1. Ni9Ga7 (Immm, No. 71): DFT-r2SCAN ρ 9.00 g/cc, formation energy ΔEcp relative to the most competing phases 54 meV/atom, cohesive energy per atom 4.19 eV/atom, DOS(EF) 0.53 per eV per atom
2. Mg3Fe3O8 (R-3m): DFT-r2SCAN largest local moment 3.61 μB, saturation magnetization 0.49 T, abs((N_↑ − N_↓)/(N_↑ + N_↓)) at EF 100 %, E(lowest non-FM order) − E(FM) -133 meV per magnetic atom